Si, substitutional Zn neighboring substitutional Zn, charge +1, spin 1/2, about C2h symmetry, nucleus: Si with 3 Si at 2.33 to 2.36 Å and 1 Zn at 2.41 Å, 4.05 Å from the atom with the most spin, mean of 4 alike / DD-PBE0 on HSE06 geometries (remark: probably depends on the cell's size; sensitive to the k-mesh; rough, as it's sensitive to the k-mesh; the isotropic part lacks core polarization) / isotropic ²⁹Si hyperfine coupling a -4.99 MHz / axial ²⁹Si hyperfine coupling b (A∥ = a + 2b) -4.29 MHz
β-Si3N4, P-on-N substitution, charge +1, spin 1/2, on the N site with 3 Si at a mean 1.73 Å, about C3h symmetry, nucleus: Si with 4 N at 1.72 to 1.73 Å, 4.38 Å from the atom with the most spin, mean of 6 alike / PBEsol on HSE06 geometries (remark: this charge is never the stable one; the isotropic part lacks core polarization) / isotropic ²⁹Si hyperfine coupling a -0.83 MHz / axial ²⁹Si hyperfine coupling b (A∥ = a + 2b) -0.24 MHz
4H-SiC, B-on-C substitution neighboring an O-on-C substitution, 4H polytype, charge 0, spin 1/2, on the hexagonal site of C and the quasi-cubic site of C, about Cs symmetry, nucleus: Si with 3 C at 1.86 to 1.87 Å, with the most spin / DD-PBE0 on HSE06 geometries (remark: the isotropic part lacks core polarization) / isotropic ²⁹Si hyperfine coupling a -319 MHz / axial ²⁹Si hyperfine coupling b (A∥ = a + 2b) -61.0 MHz